formula	symmetry	case	method	remark	result
Pd6MnNiS8	P2/m	-0.5% uniaxial strain along [100]	r2SCAN	-	lattice constant a 6.354 Å; lattice constant b 6.617 Å; lattice constant c 6.542 Å; density 6.095 g/cm³; mean distance to the nearest neighbour 2.306 Å; shortest distance from Ni to its first shell of neighbours 2.204 Å
Mn2Ni3Zn	P-3m1	-	BEEF-vdW	-	volume 12 Å³/atom
Hg2Sn2AsSb3	Amm2, no. 38	-	MS-PBEl	-	density of states within about 0.4 eV of the Fermi level 0.244 states/eV per atom
Sb4O2S2TeSe	P-1, no. 2	P-1 order with 100% unlike pairs	HSE06+D3	doubtful: the cells may differ in a second way, such as a distortion that only some of them made, so their differences needn't come from the stated change	energy relative to the Cm order 1.543 meV/atom
In2BiTe	R-3m, no. 166	-	PBEsol	-	energy of formation -0.1 eV/atom
MnPt4CoNi3	Imm2, no. 44	+1% biaxial strain in the (001) plane	PBEsol	-	net moment 0.9 μB/atom
LuBiO4	P2/c, no. 13	-	PBEsol	doubtful	hole mass (harmonic mean over directions) 1.113 m_e
SrAuSi2	Cmcm, no. 63	-	MS1	-	density of states within about 0.2 eV of the Fermi level 0.331 states/eV per atom